We ran r²SCAN0 on Ga2In3Al3P2As6 [Cm] (remark: doubtful: it includes the strain energy of another functional's geometry) and found that its excess enthalpy over a mechanical mixture of P3m1 In3GaPAs3 and P3m1 Al3GaPAs3 is 0.678 meV per atom.